Calculated properties

* Cu5W [Amm2], -3% biaxial strain in the (100) plane: PET-OMat-S (machine-learned potential) atomic volume 12.2 Å³ per atom